FeTe4 (P21/c); r2SCAN+rVV10; volume 26.5 Å³ per atom
aluminum nitride (AlN) (F-43m); DFT-r2SCAN; formation energy -1.61 eV per atom; vs observed: AlN (hexagonal, P63mc): formation enthalpy -318 kJ/mol (298.15 K)